Simulation summary

| Formula | Symmetry | System | Theory | Remark | Ionisation energy by DD-RSH-CAM [eV] | Electron affinity by DD-RSH-CAM [eV] | experimental value |
|---|---|---|---|---|---|---|---|
| α-tungsten(VI) oxide | P4/nmm, No. 129 | (001) surface plane | DD-RSH-CAM, as a correction to r²SCAN | the crystal distorts in a learned potential | 9.27 | 6.77 | WO3 (P21/c): electron affinity = 6.4 eV |